crystal; space group; method; result
Co₃Ni₂Pd₂; #12; r²SCAN; ΔHf 0.04 eV per atom
Ac₄AlTe₃; #221; r2SCAN+rVV10; "reflectance dip wavelength 410 nm; reflectance at the dip 23 %"